Calculated properties

When a surface Hf atom (bonded to 6 O, and to O of the adsorbate; 1.6 Å below the adsorbate-free surface's top heavy atom) beside intact adsorbed O3 on hydroxylated monoclinic HfO2 (-111) facet with 2.3 terminal OH and 2.3 μ-OH groups per nm² (coverage 0.76 per nm²) is calculated with r2SCAN ΔSCF on r2SCAN+rVV10 geometries (remark: its lab check passed, but had no case like this; less sure for a transition metal in a compound), the ΔBE(Hf 4f7/2) vs. the substrate peak is 0.39 eV, the Hf 4f7/2 CLS in the initial-state approximation, relative to the substrate peak is 0.30 eV and the core-hole screening contribution to the Hf 4f7/2 BE shift relative to the substrate signal is 0.09 eV.